PBEsol+D3(BJ) predicts that Cs2Be2Br5Cl in Cm (remark: doubtful: it includes the strain energy of another functional's geometry) has an enthalpy of mixing ΔH_mix from the Cmc21 end members CsBeCl3 and CsBeBr3 of 1.485 meV/atom.